DFT results

| compound | space group | system | method | remark | energy of formation [eV/atom] |
|---|---|---|---|---|---|
| A15 CoV3 | - | - | PBEsol | - | -0.2 |
| GeMoS3 | P21/m | - | PBEsol | - | -0.5 |
| Ag3InO2 | Cmme | - | PBE | doubtful: it includes the strain energy of another functional's geometry | -0.2 |
| K3NbO8 | I-42m | - | MACE-MPA-0 (machine-learned potential) | - | -1.6 |
| Mn2Rb3O2F7 | C2/c | - | PBE+U | - | -2.5 |
| SrRuS3 | Pm-3m | - | PBE | - | -0.6 |
| SnMg2GeN4 | Pc | - | PBE | doubtful: it includes the strain energy of another functional's geometry | -0.4 |
| Pd3Pt3GeSi2 | P-6 | - | PBE | - | -0.6 |
| ReWS3Te | P3m1 | - | PBE | doubtful: it includes the strain energy of another functional's geometry | -0.3 |
| Ga4TeSe2S | P3m1 | - | PBE+D3 | - | -0.5 |
| LiScSTe | Pmm2 | - | revTPSS | - | -1.4 |
| FeSn2H6 | Fm-3m | - | PBE | - | 0.3 |
| Al5Sb3As2 | I-4m2 | - | PBE | - | -0.3 |
| KYZr2O6 | P4/mmm | - | PBE | - | -3.2 |
| ZnCu3PdV3 | P4mm | - | SCAN | doubtful: it includes the strain energy of another functional's geometry | -0.1 |
| V2CN | P-3m1 | magnetic ordering: ferromagnetic | PBEsol | - | -0.8 |